First-principles data

Within r²SCAN+rVV10, FrCuCmS3 (space group Cmcm) is found to have a nearest-neighbour Cu–S distance of 2.29 Å, a nearest-neighbour distance d(Cm–S) of 2.72 Å and a nearest-neighbour Fr–S distance of 3.59 Å.